InAl3Sb2As2 (space group Amm2)
functional: MACE-MPA-0 (machine-learned potential)
cell volume per atom: 27.9 Å³/atom

cubic barium zirconate (space group Pm-3m, #221), +1.6% uniaxial strain along [111]
functional: HSEsol
theoretical lowest direct bandgap: 4.830 eV
expt.: unstrained BaZrO3 (cubic perovskite, Pm-3m): smallest direct gap = 5.3 eV (Γ-Γ)

In2NSb (space group P3m1, #156)
functional: GGA-PBEsol
density: 6.489 g/cm³
average distance from each atom to its closest neighbor: 2.337 Å
cell length a: 3.876 Å
lattice parameter c: 7.186 Å
avg. NN distance at the Sb site (4 neighbors): 2.805 Å

intermetallic BaAl2 (space group Fd-3m, #227)
functional: PBEsol+D3(BJ)
isotropic Poisson ratio (VRH): 0.207
aggregate compressional wave velocity V_P: 4.757 km/s
shear sound speed (polycrystalline): 2.891 km/s
Debye temperature (elastic): 332.1 K